PBEsol+D3(BJ) run on CdNaP (P63mc), neutral P interstitial (P_i), 24-atom cell, chemical potentials of the pure elements (remark: doubtful: it includes the strain energy of another functional's geometry) finished: formation energy = 0.8 eV
rev-vdW-DF2 run on Mg4HfZrO8 (C2/m), neutral Hf-on-Mg antisite (6-fold site), 28-atom cell, from the pure elements (remark: doubtful: it includes the strain energy of another functional's geometry) finished: formation energy = 1.5 eV
PBEsol run on HfSeTe, neutral antisite Te on the Se sublattice (Te_Se) in a sheet, 36-atom cell, chemical potentials of the pure elements finished: formation energy = 0.8 eV
PBEsol run on Al2B3N5 (R3m), neutral Al vacancy (V_Al) (site 1 of 2), 40-atom cell, chemical potentials of the pure elements (remark: doubtful) finished: formation energy = 7.3 eV